Calculated properties

According to r2SCAN, CrRh3 (#59) has an average QTAIM charge of Cr of 0.99 e and an average QTAIM charge of Rh of -0.33 e.